First-principles data

## rhombohedral Zr₃CN (R3c), N-site O (O_{N}), 1-in-6 replacement
r2SCAN results
density of states within about 0.4 eV of the Fermi level: 0.559 states/eV per atom

## ZrTi2C3 (P-3m1)
SCAN results
density of states within about 0.4 eV of the Fermi level: 0.140 states/eV per atom

## trigonal InGa₂As₂Sb (P3m1), Sb-site Te (Te_{Sb}), 1-in-4 replacement
PBE results
density of states within about 0.4 eV of the Fermi level: 0.126 states/eV per atom

## orthorhombic Ta₂NbWAl₁₂ (Pmmm), neutral Al vacancy (V_{Al}) (site 6 of 6), 32-atom supercell
PBE results
density of states within about 0.4 eV of the Fermi level: 0.247 states/eV per atom

## hexagonal CaMgCuS₃ (P6̄2m)
rev-vdW-DF2 results
remark: doubtful
density of states within about 0.4 eV of the Fermi level: 0.511 states/eV per atom

## hexagonal Ti₄GaC₂Bi (P6̄m2), neutral Ga vacancy (V_{Ga}), 32-atom supercell
PBE results
density of states within about 0.4 eV of the Fermi level: 0.622 states/eV per atom

## trigonal ordered Sr₀.₂₅Ca₀.₇₅Mg₂ (P3m1), Ca-site Y (Y_{Ca}) (next to 1 Ca, 12 Mg and 3 Sr), 1-in-9 replacement
LAK results
density of states within about 0.4 eV of the Fermi level: 0.619 states/eV per atom

## monoclinic TiPt₂NiSi₄ (Pm), Si-site Al (Al_{Si}) (site 3 of 4), 6.25% Al doping
PBE results
density of states within about 0.4 eV of the Fermi level: 0.511 states/eV per atom

## orthorhombic PtSi, neutral Si vacancy (V_{Si}), 32-atom supercell
LDA results
density of states within about 0.4 eV of the Fermi level: 0.233 states/eV per atom

## Si4GeSn3 (R3m)
LDA results
density of states within about 0.4 eV of the Fermi level: 0.042 states/eV per atom
shear modulus (Hill average): 45.83 GPa
Young's modulus (Hill average): 112.7 GPa
elastic constant C11: 134.9 GPa
elastic constant C12: 38.76 GPa
elastic constant C13: 32.19 GPa

## trigonal ordered Zr₀.₅Ti₀.₅SSe (P3̄m1), Se-site As (As_{Se}), 1-in-8 replacement
PBE+D3(BJ) results
density of states within about 0.4 eV of the Fermi level: 0.359 states/eV per atom

## Ta2NbW3C5 (P1)
vdW-DF-cx results
density of states within about 0.4 eV of the Fermi level: 0.390 states/eV per atom

## NbMoN2 (P3m1)
PBEsol results
density of states within about 0.4 eV of the Fermi level: 0.334 states/eV per atom

## tetragonal Co₂HfSi₂ (I4/mmm), neutral Co antisite on the Hf site (Co_{Hf}), 25-atom supercell
PBEsol results
density of states within about 0.4 eV of the Fermi level: 0.590 states/eV per atom
spin polarisation near the Fermi level: -5.11 %
net spin moment of the cell: 0.686 μB
largest spin moment on one atom: 0.611 μB

## trigonal MgYAg (P31m), Y-site Ca (Ca_{Y}), 1-in-9 replacement
PBEsol results
density of states within about 0.4 eV of the Fermi level: 0.830 states/eV per atom

## MoAlB MAB phase (Cmcm), neutral B vacancy (V_{B}), 30-atom supercell
r2SCAN results
density of states within about 0.4 eV of the Fermi level: 0.218 states/eV per atom

## rhombohedral Sb (R-3m), Si substituting for Sb, under +1.5% of biaxial strain in the (0001) plane, 1 in 32
PBE results
density of states within about 0.4 eV of the Fermi level: 0.279 states/eV per atom

## A15 Nb3Al (Pm-3n), Zr substituting for Nb, 16.7% Zr
PBE results
remark: doubtful: the average over energy may be far from the value at the Fermi level itself, and can even change the other way
density of states within about 0.4 eV of the Fermi level: 1.298 states/eV per atom

## cubic Mn₃MgC (Pm3̄m)
r2SCAN results
density of states within about 0.4 eV of the Fermi level: 0.463 states/eV per atom
spin polarisation near the Fermi level: -20.16 %
largest spin moment on one atom: 3.444 μB

## tetragonal La₂Sb (I4/mmm), Sb-site Bi (Bi_{Sb}), 1-in-10 replacement
PBEsol results
density of states within about 0.4 eV of the Fermi level: 1.168 states/eV per atom

## orthorhombic Ta₃W₂C₅ (Immm)
PBE results
density of states within about 0.4 eV of the Fermi level: 0.398 states/eV per atom
shear modulus (Hill average): 200.9 GPa
Young's modulus (Hill average): 503.6 GPa
highest zone-centre vibration of the computed cell: 674.5 cm⁻¹

## ZrTa3C4 (Pm-3m)
LDA results
remark: doubtful
density of states within about 0.4 eV of the Fermi level: 0.317 states/eV per atom

## hexagonal CaPdPb (P6̄2m), neutral Ca antisite on the Pd site (Ca_{Pd}) (next to 6 Ca and 3 Pb), 27-atom supercell
PBEsol results
density of states within about 0.4 eV of the Fermi level: 0.481 states/eV per atom

## rhombohedral CoNiAl₃ (R3m), Ni-site Zn (Zn_{Ni}), 25% Zn doping
PBEsol results
density of states within about 0.4 eV of the Fermi level: 0.727 states/eV per atom
spin polarisation near the Fermi level: -25.56 %
largest spin moment on one atom: 1.122 μB